Simulation summary

r2SCAN meta-GGA gives CsTiI3 (P6_3/mmc, hexagonal) ((10-10) in-plane biaxial strain of +1%) a density of electronic states g(E) within roughly 0.2 eV on either side of the Fermi level of 0.796 states/eV per atom, a spin polarization P close to the Fermi level of 99.99 % and a largest local magnetic moment (spin contribution) of 1.359 μ_B.
PET-OMAD-S (machine-learned potential) gives AgCu2Al (Pm, monoclinic) ([010] axis strained uniaxially by +2.4%) a V/N of 13.7 Å³/atom.
DFT (PBEsol) predicts that VPdSi (Pnma, orthorhombic) (remark: without LO-TO splitting) has a highest phonon wavenumber at q = 0 (without LO–TO splitting) of 430 cm-1.
DFT (PBEsol) predicts that Ca4SbAsBr2 (I-4m2, tetragonal) has a lowest zone-center optical phonon frequency (negative if imaginary) of 39.58 cm-1.
DFT (PBEsol) predicts that SmYCo (Immm, orthorhombic) ((100) in-plane biaxial strain of -1%) (remark: doubtful) has a maximum first-shell Y–neighbour separation r_max of 2.754 Å and an εzz (z normal to the (100) plane) of 0.693 %.
HSE06 hybrid DFT gives Ti2Mo2Ru (I4/mmm, tetragonal) a density of electronic states g(E) within roughly 0.2 eV on either side of the Fermi level of 0.366 states/eV per atom.
PET-OMAD-S (machine-learned potential) gives In4GaScP6 (Pmm2, orthorhombic) a compression modulus of 67 GPa.
rev-vdW-DF2 gives ZrSnPt2Se8 (P1) (remark: doubtful: the gap is so narrow that the bands may be inverted) a hole eff. mass (directional harmonic avg.) of 0.439 m_0.